Computed values

gaseous NiMe2 (name: dimethylnickel) was studied in binary-encounter-Bethe (BEB) theory on Hartree-Fock orbitals with an ωB97M-V threshold (remark: not checked against measurements; its ionization threshold is unsure; Hartree-Fock's electronic state may differ from DFT's; a ground state's spin is unsure), where its peak total electron-impact ionization cross section equals 9.32 Å² and its electron energy at the peak of the ionization cross section equals 76 eV. the electron-attachment-induced fragmentation of vapor-phase WH2Cl2 into WHCl2⁻ and neutral H was studied in ωB97M-V//ωB97X-D3(BJ) (remark: not checked against measurements), where its thermochemical threshold energy at 0 K equals 1.13 eV. Within a collision-limit estimate on CCSD(T)//PBE0-D3(BJ), the gas-phase reaction GaMe2(OSiMe3) → GaMe2 + OSiMe3 (remark: not checked against measurements) is found to have a log10 of an upper bound on the high-pressure rate constant in s⁻¹ (200 °C) of -34.8, a log10 of an upper bound on the high-pressure rate constant in s⁻¹ (300 °C) of -25.4 and a log10 of an upper bound on the high-pressure rate constant in s⁻¹ (400 °C) of -18.8. Niobium on the germanium site in zinc-blende Ge0.5Si0.5 was studied in HSE06, where its highest stable charge equals 1 e and its lowest stable charge equals -1 e. Within transition-state theory with Eckart tunneling on ωB97M-V//ωB97X-D3(BJ), the gas-phase reaction WF6 + SiH(OSiH3)3 → WHF5 + SiF(OSiH3)3 (second reactant: a molecular model of a hydride; surface modeled: silica) (remark: not checked against measurements) is found to have a log10 of the reaction probability per collision (100 °C, high-pressure limit) of -18.8, a log10 of the reaction probability per collision (200 °C, high-pressure limit) of -16.0, a log10 of the reaction probability per collision (300 °C, high-pressure limit) of -14.2 and a log10 of the reaction probability per collision (400 °C, high-pressure limit) of -12.9. the precursor complex in the gas-phase ligand metathesis of MoO2Br2 with Zn(C2H5)2 giving MoO2(C2H5)Br and Zn(C2H5)Br (singlet spin state) was studied in ωB97X-D3(BJ), where its Zn-Br distance (bond that the reaction forms) equals 4.85 Å and its Zn-Br Mayer bond order (bond that the reaction forms) equals 0.00. gaseous NiOF (name: fluorooxonickel) was studied in ωB97M-V without VV10//ωB97X-D3(BJ) (remark: not checked against measurements), where its mean static electronic polarizability equals 4.32 Å³. Within r²SCAN+rVV10, a 4-layer stack of H-MoTe2 in AbA CaC BcB CbC stacking (sites labeled bottom to top, uppercase for anions and lowercase for cations) is found to have a spacing between the facing atomic planes of layers 1 and 2 (from the bottom) of 3.567 Å, a spacing between the facing atomic planes of layers 2 and 3 (from the bottom) of 3.564 Å and a spacing between the facing atomic planes of layers 3 and 4 (from the bottom) of 3.528 Å. gaseous Se(OH)(OMe) (name: hydroxo(methoxo)selenium) was studied in binary-encounter-Bethe (BEB) theory on Hartree-Fock orbitals with an ωB97M-V threshold (remark: not checked against measurements), where its electron-impact ionization rate coefficient (Maxwellian electrons, kT = 2 eV) equals 3.2e-16 m³/s, its electron-impact ionization rate coefficient (Maxwellian electrons, kT = 3 eV) equals 2.2e-15 m³/s, its electron-impact ionization rate coefficient (Maxwellian electrons, kT = 5 eV) equals 1.3e-14 m³/s and its electron-impact ionization rate coefficient (Maxwellian electrons, kT = 10 eV) equals 6.4e-14 m³/s. A pair made of a silicon vacancy defect and a lithium interstitial in α-quartz SiO2 (charge -2, spin 1/2, about C1 symmetry, nucleus: O with 2 Si at 1.61 to 1.64 Å, 2.62 Å from the atom with the most spin) was studied in HSE06 (remark: HSE06, which gave the structure, may spread the hole too far), where its isotropic ¹⁷O hyperfine coupling a equals -11.9 MHz, its axial ¹⁷O hyperfine coupling b (A∥ = a + 2b) equals -2.44 MHz, its quadrupole coupling eQVzz/h of ¹⁷O equals -5.56 MHz, its field-gradient asymmetry η equals 0.18, its net spin on the atom (in its Voronoi cell) equals 0.013 electrons and its net s spin on the atom (in its PAW sphere) equals 0.001 electrons. the Ar–Fe pair (neutral atoms, isolated) (spin treatment: unrestricted, state: lowest found) was studied in scalar-relativistic Hartree-Fock (remark: unlike r2SCAN's), where its net number of unpaired spins (0.3 Å apart) equals 2, its net number of unpaired spins (1.3 Å apart) equals 4, its net number of unpaired spins (1.4 Å apart) equals 4, its net number of unpaired spins (1.5 Å apart) equals 4 and its net number of unpaired spins (1.6 Å apart) equals 4. The reaction Ru(EtCp)(NC4H4) → C11H12NRu* + H* (by C-H scission; Ru(EtCp)(NC4H4) = (ethylcyclopentadienyl)(pyrrolyl)ruthenium) on Cu (111), bare (supercell area of 0.88 nm²) was studied in RPBE//r²SCAN+rVV10 (remark: r2SCAN+rVV10 missed its lab check on barriers; a lower, reacted state exists; crowded by its periodic images), where its activation barrier (from the adsorbed state) equals 2.75 eV. Within r²SCAN + a Boltzmann size-effect model, α-Ti3SiC2 (single-crystalline, (11-20) top surface, in-plane current with I ⟂ [1-100], specularity parameter p = 0 at all surfaces) (remark: not checked against measurements; its bulk resistivity comes from a calculation that missed its lab check) is found to have a thin-film resistivity at 295 K (5 nm thick) of 34.4 μΩ cm, a thin-film resistivity at 295 K (10 nm thick) of 29.3 μΩ cm and a thin-film resistivity at 295 K (20 nm thick) of 26.4 μΩ cm. the Ga–Ta pair (neutral atoms, isolated) (lowest electronic state found, relative to the separated-atom limit) was studied in scalar-relativistic ωB97M-V (remark: not checked against measurements; lacks spin-orbit coupling, which matters here), where its interaction energy (1 Å apart) equals 168.8 eV, its interaction energy (1.1 Å apart) equals 106.8 eV, its interaction energy (1.2 Å apart) equals 68.47 eV, its interaction energy (1.3 Å apart) equals 44.41 eV, its interaction energy (1.4 Å apart) equals 28.84 eV and its interaction energy (1.5 Å apart) equals 18.75 eV. the aqueous conversion of [As(HO2)3(OH)3]⁻ (octahedral, singlet, ligand bound by 3 O, protonated at O ×3) to [AsO(HO2)3(OH)]⁻ (trigonal bipyramidal, singlet, ligand bound by 3 O, protonated at O ×3) (balanced by liquid water; ligand, in any protonation state: peroxide) was studied in r²SCAN-D4/SMD//B3LYP-D4 with no outer waters (remark: not checked against measurements), where its standard Gibbs energy change at 25 °C equals 9.5 kJ/mol. (cyclopentadienyl)tris(dimethylamido)hafnium adsorbed on a full inhibitor layer of pivalic acid (bound by tBuCOOH + OH* → C5H9O2* + H2O; 3.3 per nm²), less one molecule per cell, on amorphous HfO2 film surface with an areal OH density of 6.7/nm² (supercell area of 1.19 nm²) was studied in HSE06-D3(BJ)//r²SCAN+rVV10 (remark: not checked against measurements; one patch of a glass that a learned potential made), where its molecular adsorption energy (negative if bound) equals -1.16 eV. Within scalar-relativistic r²SCAN, the Kr–Rh pair (neutral atoms, isolated) (best candidate found for the electronic ground state) is found to have a highest occupied orbital energy (2.2 Å apart) of -3.87 eV, a highest occupied orbital energy (2.4 Å apart) of -3.69 eV, a highest occupied orbital energy (2.6 Å apart) of -4.22 eV, a highest occupied orbital energy (2.8 Å apart) of -4.40 eV and a highest occupied orbital energy (3 Å apart) of -4.55 eV. Within RPBE//rev-vdW-DF2, Ru(CH3C(CH2)C(CH2)CH2)(CO)3 adsorbed on RuAl(100) terminated by a layer of Al atoms (remark: the same calculation in rev-vdW-DF2 missed its lab check; some starts fell apart, so it may be short-lived) is found to have a formation energy (against Ru(s), CH4(g), H2O(g) and H2(g)) of 11.78 eV. Within r²SCAN with HSE06 band edges, interstitial Ar in zinc-blende GaAs [F-43m] (remark: a lower state may be missing) is found to have an only stable charge of 0.00 e. adsorbed CH3CHCHC on Rh(111) was studied in RPBE//rev-vdW-DF2 (remark: the same calculation in rev-vdW-DF2 missed its lab check), where its formation energy (against CH4(g) and H2(g)) equals 4.51 eV. one Nb atom on a free-standing octahedral (1T) HfSe2 monolayer missing one Se atom from its upper face was studied in RPBE on r²SCAN+rVV10 geometries (remark: the same calculation in r2SCAN+rVV10 missed its lab check), where its binding energy (at its deepest site, against the free atom, positive if bound) equals 4.37 eV. The etch step (*Ge)2GeCl2 → the surface without it + GeCl2(g) (GeCl2 leaving; once the site has reacted with 1 HCl) on Ge(100)-(2×1), with one Cl on each dimer atom (1.28 nm² cell) was studied in r²SCAN+rVV10 (remark: this method missed its lab check on barriers; a lower path may exist; includes the strain of a crowded layer), where its activation barrier equals 1.48 eV, its reverse barrier (from an intermediate) equals 0.64 eV and its overall barrier (largest rise from any state to a later one, desorption included) equals 1.83 eV. Within r²SCAN+rVV10, a freestanding (001)-oriented HfO2 thin film 6 cation layers thick, cut from the ferroelectric orthorhombic Pca2_1 phase (polar axis c, 1×2 cell, with 2 × (OH⁻ added on the positive face and H⁺ added on the negative face), doped with 1 La for Hf and 1 F for O per 52 Å² cell, dopants in the outermost cation layer at the polarization's positive face) (remark: not checked against measurements) is found to have a mean effective coordination number of La of 5.1, a mean bond length of La of 2.402 Å, a mean Bader charge of La of 2.19 e, a mean number of cations bound to F of 3, a mean bond length of F of 2.540 Å and a mean Bader charge of F of -0.79 e. Pd2As [No. 36] (r2SCAN-optimized geometry with lattice parameters a < c < b) was studied in LAK, where its ballistic conductance per area (across the (001) plane) equals 0.290 ×10¹⁵ S/m², its ballistic conductance per area (across the (100) plane) equals 0.301 ×10¹⁵ S/m², its ballistic conductance per area (across the (010) plane) equals 0.297 ×10¹⁵ S/m², its ballistic conductance per area (across the (110) plane) equals 0.299 ×10¹⁵ S/m², its ballistic conductance per area (across the (101) plane) equals 0.299 ×10¹⁵ S/m² and its ballistic conductance per area (across the (011) plane) equals 0.298 ×10¹⁵ S/m².